Simulation summary

* NpP (Pm-3m): GGA-PBEsol magnetic moment 1.89 μB/atom
* CsGdTe4 (P4/nbm): PBEsol+U+SOC magnetic moment 1.17 μB/atom
* Co2Ni(101) surface (I4_1/amd), 10.3 Å film: r²SCAN magnetic moment 1.49 μB/atom
* NiCO5 (P1): LDA+U (remark: doubtful: the run may have ended in a false, metastable or unconverged electronic or spin state) magnetic moment 0.29 μB/atom
* CrRh2Te4(001) surface (C2/m), 5.9 Å film: DFT-LDA magnetic moment 0.33 μB/atom
* MnIr3 (P6_3/mmc): vdW-DF2 (remark: not the ground state) magnetic moment 0.48 μB/atom
* anti-ThCr2Si2-type Gd2BiO2(100) surface, 3.9 Å film: r²SCAN magnetic moment 2.87 μB/atom
* MnPdO4 (C2/m), sheet, 2 layers: mTASK (remark: not the ground state) magnetic moment 0.50 μB/atom